* RuZrSc in Ima2: DFT (r2SCAN) unscreened plasma energy of free electrons 3.52 eV, least unscreened plasma energy over polarisations 3.29 eV, lowest plasmon 12.66 eV, plasmonic quality −ε1/ε2 at 633 nm 0.08, sunlight absorbed by an opaque piece 40 %, daylight through a 10 nm film 22 %
* Mg3Cu4 in I4/mmm: DFT (r2SCAN) unscreened plasma energy of free electrons 7.71 eV, least unscreened plasma energy over polarisations 7.49 eV, lowest plasmon 12.43 eV, plasmonic quality −ε1/ε2 at 633 nm 0.62, sunlight absorbed by an opaque piece 21 %, daylight through a 10 nm film 24 %
* In5AgBa6 in Cmmm: DFT (r2SCAN) unscreened plasma energy of free electrons 3.11 eV, lowest plasmon 9.07 eV, plasmonic quality −ε1/ε2 at 633 nm 0.51, sunlight absorbed by an opaque piece 39 %, daylight through a 10 nm film 35 %, width of hyperbolic range 0.00 eV
* Sc6Mg5Al in Cmmm: DFT (r2SCAN) unscreened plasma energy of free electrons 3.26 eV, least unscreened plasma energy over polarisations 2.98 eV, lowest plasmon 12.31 eV, plasmonic quality −ε1/ε2 at 633 nm 0.25, sunlight absorbed by an opaque piece 42 %, daylight through a 10 nm film 27 %
* Ni2Y2Si2C in C2/m: DFT (r2SCAN) unscreened plasma energy of free electrons 3.79 eV, least unscreened plasma energy over polarisations 2.99 eV, lowest plasmon 16.18 eV, sunlight absorbed by an opaque piece 48 %, daylight through a 10 nm film 36 %, width of hyperbolic range 0.00 eV
* Al7Cu2La3 in R-3m: DFT (r2SCAN) unscreened plasma energy of free electrons 3.55 eV, least unscreened plasma energy over polarisations 3.20 eV, lowest plasmon 13.30 eV, plasmonic quality −ε1/ε2 at 633 nm 0.13, sunlight absorbed by an opaque piece 37 %, daylight through a 10 nm film 15 %
* GaY8Se4S3 in R-3m: DFT (r2SCAN) unscreened plasma energy of free electrons 3.13 eV, least unscreened plasma energy over polarisations 2.50 eV, lowest plasmon 16.94 eV, plasmonic quality −ε1/ε2 at 633 nm 0.37, sunlight absorbed by an opaque piece 49 %, daylight through a 10 nm film 59 %
* Ir8ScY3 in R3m: DFT (r2SCAN) unscreened plasma energy of free electrons 2.62 eV, lowest plasmon 14.96 eV, plasmonic quality −ε1/ε2 at 633 nm 0.12, sunlight absorbed by an opaque piece 33 %, daylight through a 10 nm film 11 %, width of hyperbolic range 0.00 eV
* Zn6Au5Ru in Cmmm: DFT (r2SCAN) unscreened plasma energy of free electrons 5.47 eV, least unscreened plasma energy over polarisations 4.31 eV, plasmonic quality −ε1/ε2 at 633 nm 0.58, sunlight absorbed by an opaque piece 31 %, daylight through a 10 nm film 28 %, width of hyperbolic range 0.00 eV
* Pd2Zr2Hf in P4/mbm: DFT (r2SCAN) unscreened plasma energy of free electrons 2.62 eV, least unscreened plasma energy over polarisations 2.29 eV, lowest plasmon 11.83 eV, plasmonic quality −ε1/ε2 at 633 nm 0.34, sunlight absorbed by an opaque piece 39 %, daylight through a 10 nm film 26 %
* Sc6SiTe3Se2 in C2/m: DFT (r2SCAN) unscreened plasma energy of free electrons 3.08 eV, least unscreened plasma energy over polarisations 2.19 eV, lowest plasmon 17.21 eV, sunlight absorbed by an opaque piece 60 %, daylight through a 10 nm film 48 %, width of hyperbolic range 0.33 eV
* ordered PtTe0.5Se0.5 in R3m: r2SCAN+rVV10 unscreened plasma energy of free electrons 5.94 eV, least unscreened plasma energy over polarisations 4.73 eV, lowest plasmon 15.84 eV, sunlight absorbed by an opaque piece 38 %, daylight through a 10 nm film 20 %, width of hyperbolic range 0.00 eV